With RPBE, we obtain for diffusion of zinc in bulk molybdenum (remark: the same calculation in r2SCAN missed its lab check) a migration barrier of the pair of substitutional Zn and a vacancy on Mo sites of 1.33 eV.